Calculated properties

hybrid DFT (HSE06) gives full-Heusler Sr2AuBi a calculated band gap of 0.62 eV.
DD-RSH-CAM predicts that KNaNb2O6 (space group P4mm) (2 + 2 superlattice) has a calculated band gap of 3.83 eV.